Computed values

Q: What does r2SCAN+rVV10 give for C7H7IO2 (space group P21)?
A: The VB1–VB2 splitting is 0.00 eV.

Task: estimate the r2SCAN+rVV10 result for Bi₂KNaRb₄ (space group P6̄m2, #187).
Answer: VB1–VB2 splitting 0.00 eV

Task: estimate the r²SCAN result for BaBe₂H₆ (space group C2/c, #15).
Answer: VB1–VB2 splitting 0.24 eV

Q: What does r²SCAN give for GaBF4 (space group Pnma)?
A: The VB1–VB2 splitting is 0.00 eV.